Computed values

1. adsorbed NH on Ru(10-15): rev-vdW-DF2 (remark: this method missed its lab check) formation energy relative to NH3(g) and H2(g) -0.70 eV
2. interstitial N2 in amorphous In-Ga-O (In:Ga = 1:2), EF = E_CBM, with respect to N2(g), site bordering a void, geometry at charge 0: N2 molecule, one N with d(N–In) = 2.62 Å, the other without metal bonds: HISS (remark: a learned potential made the glass; not checked against measurements; without dispersion; one site in one model) defect formation energy, q = 0 1.99 eV
3. CCHCHCCHC adsorbed on Ni(111): r2SCAN+rVV10//rev-vdW-DF2 (remark: the same calculation in rev-vdW-DF2 missed its lab check) formation energy relative to CH4(g) and H2(g) 8.15 eV
4. Ni(cyclo[CCHCHCHCH]) adsorbed on Al/Ni-terminated NiAl(110) precovered with 3.2 I per nm², 0.94 nm² surface supercell: optB88-vdW//rev-vdW-DF2 (remark: the same calculation in rev-vdW-DF2 missed its lab check on clean surfaces) formation energy E_f with respect to solid nickel and gaseous CH4 and H2 6.06 eV
5. O_i in low-density a-InGaZnO4 (ρ = 5.53 g/cm³), mean over 3 sites with 1 In + 2 Zn around the defect's anion, Fermi level at the conduction band minimum, against ½O2: HSE06 hybrid DFT (remark: a learned potential made the glass; not checked against measurements, and a related check on crystals missed) defect formation energy, q = -2 -1.29 eV
6. MoO(NH)Cl adsorbed on Mo/N-terminated β-Mo2N(001): optB88-vdW//rev-vdW-DF2 (remark: the same calculation in rev-vdW-DF2 missed its lab check) formation energy relative to Mo(s), HCl(g), NH3(g), H2O(g) and H2(g) -3.19 eV
7. interstitial F in amorphous In-Ga-Zn oxide (In:Ga:Zn = 2:2:1), at a site where it rests at charge -1 as a fluoride ion, with F bonded to In at 2.16 Å, In at 2.19 Å, In at 2.62 Å, Fermi level at the conduction band minimum, against ½F2: HSE06 hybrid DFT (remark: a learned potential made the glass; not checked against measurements; one site in one model) defect formation energy, q = -1 -3.59 eV
8. CH adsorbed on Co/Si-terminated CoSi2(110): RPBE//rev-vdW-DF2 (remark: the same calculation in rev-vdW-DF2 missed its lab check) formation energy relative to CH4(g) and H2(g) 1.36 eV
9. O interstitial in amorphous Ga-Zn-O (Ga:Zn = 2:1), site geometry at q = 0: peroxide, O(1)–Ga 2.06, 2.22 Å, O(2)–Ga 1.95, 2.08 Å, EF = EC, ½O2 reference: HISS (remark: a learned potential made the glass; not checked against measurements, and a related check on crystals missed; a single hole may be bound too weakly; one site in one model) defect formation energy, q = -1 -0.26 eV
10. O interstitial in amorphous In-Ga-Zn-O (In:Ga:Zn = 2:1:1), at a site where it rests at charge 0 as a peroxide ion, with O bonded to Zn at 2.06 Å, In at 2.18 Å, In at 2.40 Å, and O bonded to In at 2.16 Å, In at 2.19 Å, Zn at 2.28 Å, Fermi level at the conduction band minimum, against ½O2: HISS (remark: a learned potential made the glass; not checked against measurements, and a related check on crystals missed; a single hole may be bound too weakly; one site in one model) defect formation energy, q = -1 0.03 eV
11. C on Si's site near the interface of SiO2 on 4H-SiC(1-100), 2.8 Å into the 4H-SiC from interface 1, at a site bonded to 4 C, Fermi level at the VBM of 4H-SiC, against graphite and Si: HSE06 hybrid DFT (remark: one site in one model; not checked against measurements) formation energy (q = 0) 4.15 eV, formation energy (q = -1) 7.64 eV
12. silicon monovacancy near the interface of Si4O5N2 with the (001) face of silicon, site coordinated to 4 Si in the Si layer, 5.0 Å from interface 2, Fermi level at the top of the Si valence band, with respect to elemental Si: HISS (remark: one site in one model; the carrier is trapped on other atoms nearby; not checked against measurements) formation energy (q = -2) 5.78 eV
13. an interstitial H2 molecule in amorphous In-Zn oxide (In:Zn = 5:1), mean over sites beside voids, Fermi level at the conduction band minimum, against H2 gas: HISS (remark: a learned potential made the glass; not checked against measurements) formation energy of molecular H2 (q = 0) 0.16 eV
14. F on O's site in amorphous Ga2O3, at an O site originally bonded to Ga at 1.84 Å, Ga at 1.84 Å, Ga at 1.91 Å, Fermi level at the conduction band minimum, against ½F2 and ½O2: r2SCAN meta-GGA (remark: a learned potential made the glass; not checked against measurements; one site in one model; may include the glass's own relaxation) defect formation energy, q = +1 0.92 eV
15. Ti(CH3CH(CH3)O)3 adsorbed on Al-terminated γ-TiAl(110): rev-vdW-DF2 (remark: this method missed its lab check) formation energy relative to Ti(s), CH4(g), H2O(g) and H2(g) 0.53 eV
16. adsorbed CH2N on Cu(111): rev-vdW-DF2 (remark: this method missed its lab check) E_f [CH4(g)/NH3(g)/H2(g) reference] 2.07 eV
17. surface-bound SiCl on IrSi (011) in the b < a < c axis setting, Si-terminated: rev-vdW-DF2 (remark: this method missed its lab check) E_f [SiH4(g)/HCl(g)/H2(g) reference] -1.89 eV
18. adsorbed CH2CH on Rh(211): rev-vdW-DF2 (remark: this method missed its lab check) formation energy relative to CH4(g) and H2(g) 1.28 eV
19. Al(CH3CH(CH2)CH3)(N(CH3)2) adsorbed on Al/Sc-terminated Al3Sc(111): rev-vdW-DF2 (remark: this method missed its lab check) formation energy relative to Al(s), CH4(g), NH3(g) and H2(g) 2.54 eV
20. N_O in amorphous In-Ga oxide (In:Ga = 1:1), O site originally coordinated by three In at 2.05, 2.06 and 2.09 Å, Fermi level at the CBM, relative to ½N2 and ½O2: HSE06 hybrid DFT (remark: a learned potential made the glass; not checked against measurements, and a related check on crystals missed; one site in one model) defect formation energy, q = +1 4.97 eV, defect formation energy, q = -1 4.22 eV
21. SiBr2N(CH3)2/HfSi(210) (Si termination, lattice parameters b < c < a): rev-vdW-DF2 (remark: this method missed its lab check; a bond is so stretched that an adsorbate may be little more than its pieces; some starts fell apart, so it may be short-lived) formation energy, gas references CH4, NH3, SiH4, HBr and H2 -2.00 eV
22. Ta(CH3O)5(NH3) adsorbed on N-terminated ε-TaN(10-11): rev-vdW-DF2 (remark: this method missed its lab check) formation energy relative to Ta(s), CH4(g), H2O(g), NH3(g) and H2(g) -2.98 eV
23. a-InGaZnO (In:Ga:Zn = 10:1:1) with one O atom replaced by N, O site initially coordinated by four In (2.15, 2.15, 2.21, 2.21 Å), Fermi level at the CBM, chemical potentials from ½N2 and ½O2: DD-PBE0 (remark: a learned potential made the glass; not checked against measurements, and a related check on crystals missed; a single hole may be bound too weakly; one site in one model) defect formation energy, q = 0 4.98 eV
24. F interstitial in amorphous In-Ga-Zn-O (In:Ga:Zn = 1:4:1), site occupied as fluoride at defect charge -1, F bound 2.06 Å from Ga and 2.14 Å from In, electron chemical potential at the CBM, ½F2 reference state: HISS (remark: a learned potential made the glass; not checked against measurements; one site in one model) defect formation energy, q = -1 -3.98 eV
25. Ti(CH3CH(CH3)O)3(CH3C(CH3)O) adsorbed on N/Ti-terminated TiN(100): r2SCAN+rVV10//rev-vdW-DF2 (remark: the same calculation in rev-vdW-DF2 missed its lab check) formation energy relative to Ti(s), CH4(g), H2O(g) and H2(g) 1.56 eV
26. adsorbed CH2OH on Mo(110): optB88-vdW//rev-vdW-DF2 (remark: the same calculation in rev-vdW-DF2 missed its lab check) E_f [CH4(g)/H2O(g)/H2(g) reference] 0.48 eV
27. C2 on the Al/Rh-terminated (110) surface of RhAl: r2SCAN+rVV10//rev-vdW-DF2 (remark: the same calculation in rev-vdW-DF2 missed its lab check) formation energy relative to CH4(g) and H2(g) 3.96 eV
28. SiBrI2 adsorbate on (021)-oriented C49 TiSi2 terminated by its Si plane (lattice constants a < c < b): rev-vdW-DF2 (remark: this method missed its lab check; the surface itself rearranges; an adsorbate has partly split; some starts fell apart, so it may be short-lived) formation energy (gas-phase reference states: HBr, SiH4, HI, H2) -3.56 eV
29. SiHCH3 on the Ni/Si-terminated (111) surface of NiSi: optB88-vdW//rev-vdW-DF2 (remark: the same calculation in rev-vdW-DF2 missed its lab check) E_f [CH4(g)/SiH4(g)/H2(g) reference] -0.55 eV
30. a-InGaZnO (In:Ga:Zn = 5:1:6) with one O atom replaced by F, O site coordinated by two Zn (1.99, 2.12 Å) and two In (2.05, 2.31 Å) in the pristine host, Fermi level at CBM, relative to ½F2 and ½O2: HISS (remark: a learned potential made the glass; not checked against measurements; one site in one model) defect formation energy, q = +1 -1.09 eV
31. SiClN(C(CH3)(NCH3))(CH3) adsorbed on Ni-terminated δ-Ni2Si(100) (axes b < a < c): RPBE//rev-vdW-DF2 (remark: the same calculation in rev-vdW-DF2 missed its lab check) formation energy, gas references CH4, NH3, SiH4, HCl and H2 3.36 eV
32. adsorbed IrF2 on Ir(211): r2SCAN+rVV10//rev-vdW-DF2 (remark: the same calculation in rev-vdW-DF2 missed its lab check; some starts fell apart, so it may be short-lived) formation energy E_f with respect to solid iridium and gaseous HF and H2 -0.10 eV